First-principles data

compound & symmetry & system & theory & remark & initial-state C 1s core-level shift (CLS) in binding energy vs. pristine bulk, mean over 3 atoms 2.3 Å from the defect centre [eV] \\
\hline
4H-SiC & P63mc & Be on Si's site next to Cl on C's site, 4H polytype, charge -1, on the Si site with 4 C at 1.88 to 1.89 Å and the C site with 4 Si at 1.88 to 1.90 Å & r²SCAN & such values missed their lab check & -1.08 \\